Crystal, Space group, Method, E_form [eV per atom]
Mg3IrGa3Ge2, P-62m, r²SCAN, -0.3
La2Pt7, R-3m, r²SCAN, -1.0
Co6RhIr, P-6m2, r²SCAN, 0.0
Ag6AuIn, P4/mmm, r²SCAN, -0.1
Sr3MgGa3, Cmcm, r²SCAN, -0.4
C16H12I2N4O2, P-1, r²SCAN+rVV10, 0.0
Rb2LiAs, Cmcm, r²SCAN+rVV10, -0.6
6H-Ba3CeRu2O9, -, r²SCAN, -2.5
Mg2PdAu6, C2/m, r²SCAN, -0.4
CaHf4N6, Cmcm, r²SCAN, -1.9
Ag2CrSe2F, Pmmn, r²SCAN, -0.8
TaCrZn, R-3m, r²SCAN, 0.0
Mg3Ir3CuGa2, P-62m, r²SCAN, -0.4
La4Pt6O19, I23, r²SCAN, -1.8
Sr2PtAuN, P4/mmm, r²SCAN, -0.8
CuZnP, P3m1, r²SCAN, -0.1